First-principles data

A palladium dopant on a molybdenum site (Pd_{Mo}) in alpha-molybdenum disilicide (I4/mmm, #139) was studied in DFT (PBEsol) (remark: not checked against measurements), where its change in formation energy at a hydrostatic volume change of -1.5% equals 45 meV, its change in formation energy at a hydrostatic volume change of +1.5% equals -48 meV, its change in formation energy at -2% biaxial strain in the (001) plane equals 111 meV, its change in formation energy at +2% biaxial strain in the (001) plane equals -186 meV, its change in formation energy at -1% strain under uniaxial stress along [100] equals 20 meV and its change in formation energy at +1% strain under uniaxial stress along [100] equals -36 meV. The band of the scissor of NH2 bonded to Si (6 modes per cell) on β-Si3N4(10-10) covered with NH2 (4.5 nm⁻²) and NH (4.5 nm⁻²) (1.3 nm² cell) was studied in DFT (PBEsol) (remark: not checked against measurements), where its infrared intensity (per cell, field normal to the surface) equals 110 km/mol. Within DFT (r2SCAN), cleavage fracture on a (111) plane decorated with Al_Si substitutional defects in Si (silicon) (Fd-3m, #227) (1.95 Al per nm² or 1 per 4 primitive cells of the plane, neutral cell, cut between atomic planes 2.36 Å apart) is found to have a traction (at a rigid opening of 2.2 Å) of 2.61 GPa. the gas-phase fragmentation of VBr2⁺ to Br⁺ and neutral VBr was studied in ωB97M-V//ωB97X-D3(BJ) (remark: not checked against measurements), where its dissociation energy at 0 K equals 6.68 eV. One Xe atom in low-density a-SiO2 (at one cell's lowest site, centred 3.6 Å from the nearest atom of the undisturbed glass, closest contact Xe to O 3.62 Å, at rest) was studied in r2SCAN+rVV10 (remark: the glass is a bond-switching model), where its harmonic wavenumber of the guest with the glass held still (highest mode) equals 40 cm-1, its harmonic wavenumber of the guest with the glass held still (2nd highest mode) equals 20 cm-1 and its harmonic wavenumber of the guest with the glass held still (3rd highest mode) equals 10 cm-1. Within DFT (r2SCAN), a threefold-coordinated Ga atom with one dangling bond and three N neighbours, near the interface between SiO2 and the polar faces of GaN (0.7 Å into the GaN from interface 1, the Ga face, (0001), of GaN against SiO2, total charge 0, reaction: Ga-H + H′2 → Ga-H′ + HH′) (remark: one path at one site in one model; an end point may not be fully relaxed; not checked against measurements) is found to have an energy of the initial state relative to the neutral passivated site alone and H2 in the gas of 0.50 eV. The band of the Ge-H stretch of GeH bonded to three Ge (one mode per cell) at the reacting site before the step I* + H* → HI(g) (at facing atoms of two dimer rows (Ge-I and Ge-H)) on (001)-oriented germanium (2×1 surface, bare apart from the active site) (2.6 nm² cell) was studied in rev-vdW-DF2 (remark: not checked against measurements), where its infrared intensity (per cell, field normal to the surface) equals 14 km/mol. Within PBEsol on HSE06 geometries, a copper dopant on an aluminum site (Cu_{Al}) in alpha-aluminum oxide (charge +1, spin 1/2, about C1 symmetry, nucleus: Cu with 6 O at 1.86 to 1.99 Å, part of the defect and with the most spin) is found to have a net spin on the atom (in its Voronoi cell) of 0.408 electrons.